Calculated properties

## bare amorphous Al2O3 substrate, reaction [C6H5N]H* + Ru(EtCp)2 → [C6H5N]Ru(EtCp)* + EtCpH (Ru(EtCp)2 = bis(ethylcyclopentadienyl)ruthenium) at a full inhibitor layer of aniline (bound by aniline → C6H6N* + H*; 2.7 per nm²), less one molecule per cell,, 1.11 nm² cell, gas at 10 Pa
transition-state theory on HSE06-D3(BJ)//r2SCAN+rVV10 results
remark: not checked against measurements; crowded by its periodic images; one patch of a glass that a learned potential made; with estimated vibrations
Arrhenius activation energy referenced to the adsorbed state at 250 °C: 3.93 eV
log10[k(250 °C)/s⁻¹] for the adsorbed precursor state reacting: -24.2

## bare ruthenium(0001), reaction Ru(tmm)(CO)3 → Ru(tmm)(CO)2* + CO* (Ru(tmm)(CO)3 = tricarbonyl(trimethylenemethane)ruthenium) at a full inhibitor layer of acetone (bound by acetone → C3H5O* + ½ H2; 4.4 per nm²), 1.57 nm² cell, gas at 10 Pa
transition-state theory on r2SCAN+rVV10 results
remark: not checked against measurements; from a constrained structure, not a true saddle; the inhibitors move aside, over an unknown barrier; the top may be a constrained point on the way into the layer; with estimated vibrations
Arrhenius activation energy referenced to the adsorbed state at 250 °C: 0.38 eV
log10(A / s⁻¹) for the reaction from the adsorbed state at 250 °C: 12.8
log10[k(250 °C)/s⁻¹] for the adsorbed precursor state reacting: 9.2
log10 of the backward rate constant (s⁻¹) at 250 °C: -6.3
log10 of the reaction probability at 250 °C: -2.5

## clean TiN(100) surface, reaction [CH3O]* + Mo(CO)6 → [CH3O]Mo(CO)5* + CO at a full inhibitor layer of trimethoxy(propyl)silane (bound by Si(nPr)(OMe)3 → SiC5H13O2* + CH3O*; 1.7 per nm²), 1.78 nm² cell, gas at 10 Pa
transition-state theory on optB88-vdW//r2SCAN+rVV10 results
remark: not checked against measurements; an unconfirmed saddle; with estimated vibrations
Arrhenius activation energy referenced to the adsorbed state at 250 °C: 1.18 eV
log10[k(250 °C)/s⁻¹] for the adsorbed precursor state reacting: 1.7
log10 of the backward rate constant (s⁻¹) at 250 °C: 9.6
log10 of the reaction probability at 250 °C: -10.4

## amorphous HfO2 with 6.7 OH per nm², reaction [C6H6N]* + HfCp(OMe)3 → OMe* + [C6H6N]Hf(C5H5)(OMe)2 (HfCp(OMe)3 = (cyclopentadienyl)trimethoxohafnium) at a full inhibitor layer of aniline (bound by aniline + OH* → C6H6N* + H2O; 4.2 per nm²), 1.19 nm² cell, gas at 10 Pa
transition-state theory on r2SCAN+rVV10 results
remark: not checked against measurements; one patch of a glass that a learned potential made; with estimated vibrations
Arrhenius activation energy referenced to the adsorbed state at 250 °C: 1.62 eV
log10(A / s⁻¹) for the reaction from the adsorbed state at 250 °C: 7.5
log10[k(250 °C)/s⁻¹] for the adsorbed precursor state reacting: -8.1
log10 of the backward rate constant (s⁻¹) at 250 °C: -3.5
log10 of the reaction probability at 250 °C: -20.5